Simulation summary

We ran PBEsol on Fe5Al2 in R-3m and found that its lattice parameter a is 4.018 angstrom, its c is 17.38 angstrom, its theoretical density is 6.829 g/cc and its mean distance to the closest neighbouring atom is 2.407 angstrom. When Co2Ni2AgAl5 in P2/m is calculated with LAK, the electronic density of states near the Fermi level (within about 0.2 eV) is 0.448 states/eV per atom. When GeMg4O5 in I4/mmm is calculated with r2SCAN (remark: doubtful), the reflectance R at λ = 589 nm is 15.74 %. We ran HSE06 on TaRuCoGa in F-43m (+2% biaxial strain in the (111) plane) and found that its electronic density of states near the Fermi level (within about 0.2 eV) is 0.249 states/eV per atom, its spin polarization near the Fermi level is 98.74 % and its maximum atom-resolved spin moment is 1.528 Bohr magnetons. We ran PBEsol on Mo2Si in P-31m (-1.5% isotropic strain within the (0001) plane) and found that its theoretical bandgap energy is 0.00 eV. We ran PBEsol on Y2PdMn3Sn4 in P-4m2 and found that its cell volume per atom is 21.0 Å^3/atom. When PdPtSe2O6 in P-1 (under uniaxial strain of -3% in the [001] direction, other dimensions fixed) is calculated with rev-vdW-DF2, the direction-averaged hole mass mh (harmonic mean) is 1.823 m_e, the elastic strain energy is 3.890 meV/atom and the uniaxial tensile stress (negative in compression) is -2.434 GPa. We ran MGGAC on C10H6Cl2N2S2 in P-1 (under 1 GPa pressure) and found that its electron band mass is 1.04 m_e.